Simulation summary

TlBiCl4 (space group #65), (010)-oriented surface, 15.2 Å film by DFT (PBEsol) => surface energy σ 0.03 J m-2
TiWO4 (space group #119), (100)-oriented surface, 5.8 Å film by r2SCAN+SOC => calculated energy gap 0.00 eV
monoclinic ZrO2 (space group P21/c), (010) surface, 10.5 Å film by PET-MAD-S 1.6 (machine-learned potential) => surface energy σ 2.58 J m-2; vs measured: ZrO2 (monoclinic, P21/c): mean surface energy = 1.9 J/m² (surface enthalpy, derived from experimental data)
RbCl (rubidium chloride) (space group #65), Cl-site S, under -1.2% of biaxial strain in the (110) plane, 1 in 16 by DFT (PBEsol) => a-axis lattice constant 5.432 Å, lattice constant b 5.589 Å, c 3.841 Å, average bond length at the dopant site (8 nearest neighbors) 3.380 Å, volume change per atom 0.837 %
RuIr, (110) film, about 8 Å thick ({100} on the underlying cubic axes) by DFT (PBEsol) => WF 5.37 eV
GaAlB2N4 (space group #38), neutral vacancy on the N sublattice (next to 2 Al and 2 B), 32-atom cell by DFT (LDA) => calculated largest energy gap near the Fermi level 1.874 eV, calculated HOMO-LUMO gap 0.117 eV
luzonite-type In0.75Ga0.25As (space group #215), neutral vacancy on the As sublattice, 32-atom cell by DFT (LDA) => avg. 1NN radial relaxation around the defect (+ outward, − inward) -0.219 Å, maximum change in position of a host atom 0.474 Å
RbKSn2O3 (space group #166) by hybrid DFT (HSE06) (remark: doubtful: it includes the strain energy of another functional's geometry) => energy relative to the composition-weighted average of K2Sn2O3 and Rb2Sn2O3 in their R-3m forms 5.552 meV atom⁻¹